| Formula | Case | Theory | Remark | Result |
|---|---|---|---|---|
| β-Si$_{3}$N$_{4}$(0001) terminated with 6.0 NH$_{2}$ and 6.0 NH groups per nm² | reaction N-H* + VCl4 → N-VCl3* + HCl (first ligand exchange), A = 1.50 nm² per surface cell | r2SCAN+rVV10 | not checked against measurements; other bonds change too | reaction energy from separated reactants to separated products -0.27 eV; reaction energy excluding product desorption (separated reactants to adsorbed products) -1.11 eV; desorption energy E$_{des}$ (gaseous product) 0.84 eV |
| gaseous SiH(NiPr2) | name: (diisopropylamido)hydridosilicon | binary-encounter-Bethe (BEB) theory on G0W0 levels//ωB97X-D3(BJ) | not checked against measurements | 10 eV total electron ionisation (EI) cross-section 0.586 Å²; 12 eV total electron ionisation (EI) cross-section 1.52 Å²; 15 eV total electron ionisation (EI) cross-section 3.96 Å²; 20 eV total electron ionisation (EI) cross-section 9.48 Å²; 30 eV total electron ionisation (EI) cross-section 17.2 Å²; 50 eV total electron ionisation (EI) cross-section 23.1 Å² |
| gaseous W(CO)3(N2) | name: tricarbonyl(dinitrogen)tungsten | CCSD(T)//ωB97X-D3(BJ) | not checked against measurements | vertical ionization potential 8.00 eV; adiabatic ionization energy (AIE) 7.92 eV; electron affinity (vertical) 1.63 eV; electron affinity (adiabatic) 1.72 eV; anion vertical electron detachment energy (VEDE) 2.13 eV |
| reaction Rh(Me-amd)(CO)2* + O* → Rh(Me-amd)(CO)* + CO2* on Rh(111) | Me-amd: N,N'-dimethylacetamidinate | harmonic transition-state theory on RPBE//rev-vdW-DF2 | a ligand is bound by another atom than usual; the saddle is only one stage's, and another may be higher; DFT didn't follow the whole path | log10 of the forward reaction rate per site in s⁻¹ at unit coverages and 200 °C -1.6; log10 of the forward reaction rate per site in s⁻¹ at unit coverages and 300 °C 1.1; log10 of the forward reaction rate per site in s⁻¹ at unit coverages and 400 °C 3.0 |
| otherwise H-covered Si(001)-2×1 | band of the symmetric C-H stretch of CH3 bonded to Si (one mode per cell) at the reacting site after the step SiH3CH3(g) → SiH3* + CH3* (at the two atoms of one dimer (bare Si and bare Ge)), 2.4 nm² cell | r2SCAN+rVV10 | the product may have lower forms | mean bond length ⟨r⟩ of the stretching bonds 1.093 Å; bond-projected interatomic force constant in Cartesian coordinates 30.3 eV/Å² |
| amorphous 1:2:1 indium-gallium-zinc oxide | O atom (of a hydroxyl; neighbours Ga at 1.87 Å (which has 4 O), Ga at 1.89 Å (5 O); H at 1.016 Å; 1.02 Å from the defect) at interstitial H (charge +1; as a hydroxyl; nearest metals Ga at 2.3 Å, Ga at 2.6 Å, In at 2.7 Å, Ga at 2.8 Å and In at 3.0 Å), 1 eV broadening applied, energy calibrant: measured ZnO peak | r2SCAN with half a core hole | not checked against measurements; a learned potential made the glass | O K-edge absorption cross section at the 1st of 3 peaks 1.34 Mb; X-ray absorption cross-section σ at the 2nd of 3 O K-edge peaks 1.43 Mb; O K-edge absorption cross section at the 3rd of 3 peaks 0.48 Mb |
| acetic acid adsorbed on chlorinated α-Al2O3(0001), with 5.1 terminal Cl and 5.1 bridging OH per nm² | molecular adsorption, coverage 0.73 nm⁻² | r2SCAN+rVV10 | - | Q$_{Bader}$(adsorbate), net -0.01 e; change in vacuum level on adsorption -0.93 eV |
| AlN | Zn–H defect pair ($\mathrm{Zn_{Al}}$–$\mathrm{H_{i}}$), N↑ − N↓ equivalent to 0 μB at q = 0 and 1 μB at q = -1, higher-lying local minimum at q = 0 | DD-r2SCAN | one charge is never the lowest (negative U); other motions may carry the capture; one vibration describes it poorly; the carrier changes its orbital on the way; from an extrapolated curve; such barriers missed their lab check, and real ones can be far lower | Marcus-theory energy barrier to hole capture, initial charge -1 0.15 eV |